Computed values

DFT (PBEsol) predicts that the band of the bend of SiH bonded to two N and O (the lower in wavenumber of 2 such; one mode per cell) at the reacting site after the step O-SiMe3* + SiH(NMe2)3 → O-SiH(NMe2)2* + SiMe3(NMe2) (earlier: SiMe3(NMe2) binds at O-H and loses NMe2 as HNMe2) on (101) surface of α-cristobalite SiO₂ with 4.9 Q³ silanols/nm² (1.6 nm² surface cell) (remark: not checked against measurements; the product may have lower forms) has an out-of-plane IR intensity per cell of 13 km/mol.